First-principles data

At the r2SCAN level, Tl2TeCl4IBr (I4) shows a formation enthalpy of -0.88 eV per atom. According to PET-MAD-S 1.6 (machine-learned potential), WSi4C5 (R3m) has a formation enthalpy of -0.11 eV per atom. At the r2SCAN+rVV10 level, Pb4At7I (Cm) shows a formation enthalpy of -0.86 eV per atom. At the BLYP level, ZnAgCuBr4 (P222) shows a formation enthalpy of -0.78 eV per atom. At the TM level, D019 Ir3W (remark: doubtful: it includes the strain energy of another functional's geometry) shows a formation enthalpy of -0.34 eV per atom. At the r2SCAN level, CuAu3 (R-3m) shows a formation enthalpy of 0.00 eV per atom. Experimentally, CuAu3 (phase not stated) has a formation enthalpy of -16.1 kJ/mol (298 K). According to PBEsol, Ag5Zr3 (P4/mmm) has a formation enthalpy of -0.04 eV per atom. At the PET-OMAD-S (machine-learned potential) level, NbV5W4 (P4/mmm) shows a formation enthalpy of -0.06 eV per atom.